Computed values

## Be$_2$GeO$_4$ (I$\bar{4}$2d)
DFT-r2SCAN results
atomic volume: 8.7 Å³/atom

## Cs$_2$RbAsTe$_3$ (310) surface (C2/c)
r²SCAN+rVV10 results
surface energy γ: 0.29 J/m²

## Cu$_2$GeO$_3$ (C2/m), temperature: 300
DFT-r2SCAN results
maximum directional lattice thermal conductivity at 300 K from the Boltzmann transport equation with r2SCAN: 16.14 W/(m·K)
κ$_L$ (avg., isotopically pure, 300 K, r2SCAN-BTE): 11.35 W/(m·K)
four-phonon scattering rate of heat-carrying phonons normalized to their total rate at 300 K (Boltzmann equation, r2SCAN functional): 14.1 %
phonon mean free path at which the normalized cumulative κ$_L$ reaches 0.5 (BTE with r2SCAN, T = 300 K): 63.3 nm
r2SCAN phonon thermal conductivity in the a direction at 300 K from Boltzmann transport theory: 11.30 W/(m·K)
phonon thermal conductivity along b at 300 K from r²SCAN Boltzmann transport calculations: 16.04 W/(m·K)

## TiMo$_2$C$_2$ (R$\bar{3}$m)
DFT-r2SCAN results
r2SCAN electron-phonon resistivity at 300 K in the lowest-resistivity direction: 22.40 μΩ-cm
resistivity anisotropy ρ$_{max}$/ρ$_{min}$ (r2SCAN): 1.19
phonon-limited resistivity at 77 K from the Ziman formula (r2SCAN): 2.60 μΩ-cm
r2SCAN relative temperature coefficient of the electron-phonon resistivity, d(ln ρ)/dT, at 300 K: 0.423 % per K
r2SCAN Drude scattering time τ at 300 K: 5.6 fs
Drude plasma frequency calculated with r2SCAN: 6.08 eV

## Cs3B7O12 (R3m)
DFT-PBEsol results
calculated band gap E$_g$: 3.88 eV

## Nb$_6$PtGe (Pm$\bar{3}$)
DFT-r2SCAN results
remark: the magnetic order is undecided
net magnetic moment μ: 0.18 μB per atom

## Rb$_3$ReO$_5$ (P2$_1$)
r²SCAN0 results
net magnetic moment μ: 0.00 μB per atom

## BaGa2Si4 (Cmc21), (112) surface
DFT-r2SCAN results
surface energy γ: 0.99 J/m²

## manganic oxide (R$\bar{3}$), double counting: following, bands: pbesol, kelvin: 600, wavelength: 633
PBEsol+DMFT at 600 K with no U on the anions, paramagnetic, at long wavelengths results
zero-frequency electronic refractive index n(0) within DMFT: 2.41
measured: Mn2O3 (Ia-3): refractive index 2.33 (at 589 nm, only one index listed)

## La$_3$Bi$_2$Te$_3$ (I4/mmm)
Ziman's formula (on r²SCAN's electron-phonon coupling, with PBEsol's spin-orbit correction) results
relative increase in electron-phonon resistivity with temperature at 300 K in r²SCAN (spin-orbit correction included, if any): 0.342 % per K

## tantalum digermanide (P6$_2$22)
DFT-r2SCAN results
ΔE$_f$: -0.20 eV/atom

## ZnGa (I4$_1$md)
DFT-r2SCAN results
imaginary part of the interband dielectric function averaged over 800–2500 nm: 62.9
average C$_{abs}$/V of a small sphere in water (λ = 700–1350 nm): 2.0 μm² per μm³
average C$_{abs}$/V of a small sphere in water (λ = 400–700 nm): 4.7 μm² per μm³

## YNb$_3$O$_6$ (P6$_3$22)
DFT-r2SCAN results
optical dielectric constant: 8.11
lowest optical phonon frequency at Γ: 71 cm-1
ω$_{max}$(Γ) with LO–TO splitting: 719 cm-1

## Sc$_2$PS (R$\bar{3}$m)
DFT-r2SCAN results
G-modulus: 71 GPa
E-modulus: 173 GPa

## KBaSr$_2$Sc$_2$W$_2$O$_{12}$ (P$\bar{4}$m2)
r²SCAN+rVV10 results
incompressibility: 169 GPa

## TiWO4 (Cmcm)
r²SCAN+rVV10 results
transport spin polarization (negative if minority spins dominate): 0.00 %
rms Fermi velocity: 2.29 10⁵ m/s
smallest principal plasma frequency: 1.47 eV
ρλ figure of merit: 27.6 10⁻¹⁶ Ω m²
minimum ρλ over the transport axes: 19.2 10⁻¹⁶ Ω m²
ρλ along the worst axis: 49.3 10⁻¹⁶ Ω m²

## Sc$_9$Mg$_3$O$_2$ (01$\bar{1}$1) surface (P$\bar{3}$m1)
DFT-r2SCAN results
surface energy γ: 1.28 J/m²

## CsKAs (R$\bar{3}$m)
DD-RSH-CAM with spin-orbit coupling results
calculated difference between the lowest direct and fundamental band gaps (E$_{dir}$ − E$_g$) in DD-RSH-CAM: 0.28 eV

## bcc technetium, non-spin-polarized
r²SCAN+rVV10 results
mass density: 11.37 g/cc
atomisation energy per atom: 6.40 eV/atom
DOS at E$_F$: 1.31 per eV per atom
measured: Tc (P63/mmc): density 11.5 g/cm³ (at STP), cohesive energy 678 kJ/mol, or 7.03 eV per atom (atomisation enthalpy)

## BaAg$_6$Al$_4$Ge$_2$O$_{12}$ (C2/m)
DFT-r2SCAN results
net magnetic moment μ: 0.00 μB per atom

## Ir$_2$Pt$_3$P$_{10}$ (10$\bar{1}$) surface (P2$_1$/c)
DFT-r2SCAN results
surface energy γ: 1.87 J/m²

## ZnSc8Hf3Ti4N16 (R3m)
DFT-r2SCAN results
ΔE$_f$: -1.96 eV/atom

## wurtsalt ZnZrN$_2$
r²SCAN, Reuss's bound at 300 K results
r2SCAN-calculated K$_{Reuss}$ at 300 K: 185.5 GPa

## CoAl2 (Fm-3m), (110) surface, no spin
DFT-PBEsol results
surface energy γ: 1.73 J/m²

## SrHg$_3$Ti$_4$O$_{12}$ (R3)
DFT-r2SCAN results
net magnetic moment μ: 0.00 μB per atom

## Sc4Hf2Tc3Al3 (P-3m1), (11-20) surface
DFT-r2SCAN results
vacuum work function: 4.02 eV

## Na$_2$Pt$_3$Sb (10$\bar{1}$2) surface (P6$_3$/mmc)
DFT-r2SCAN results
surface energy γ: 0.76 J/m²

## ZnH2 (P42/mnm)
DFT-r2SCAN results
ΔE$_f$: 0.17 eV/atom

## ScZrN (P$\bar{6}$m2)
r²SCAN+rVV10 results
atomic volume: 15.8 Å³/atom

## Mg4NiO5 (R-3m)
r²SCAN+U results
remark: the magnetic order is undecided
net magnetic moment μ: 0.20 μB per atom

## Ti6Ru6AsP5 (P-62m), spin-orbit: if heavy
isotropic Eliashberg theory in r²SCAN results
superconducting transition temperature from isotropic Eliashberg theory: 29.9 K

## GaHf$_3$Zr$_3$TaO$_{16}$ (P1)
DFT-r2SCAN results
incompressibility: 201 GPa